Calculated properties

formula, symmetry, method, result
ScGaAlN3, Imm2, SevenNet-l3i5 (machine-learned potential), compression modulus 215 GPa
ordered WS0.5Se1.5, P-6m2, GFN1-xTB (tight binding), total energy minus that of the P-3m1 configuration in which 20% of pairs are unlike -8.787 meV atom⁻¹